DFT results

Formula  Case  Functional  Remark  Estimated final outward KE of ejected Br following a recoil of 6.313 eV [eV]  Estimated final outward KE of ejected Br following a recoil of 7.209 eV [eV]
aminated monoclinic HfO2(001), with 3.8 bridging NH2 and 3.8 bridging OH per nm², then modified (NH2 replaced by Br: 2.8 per nm²)  recoil ejection of Br from the surface, kick along the outward normal to the Br atom, which has 2 Br-Hf bonds to the surface and lies 0.15 Å below the highest atom, 1.06 nm² cell at 0 K  r²SCAN molecular dynamics  not checked against measurements  0.42  1.34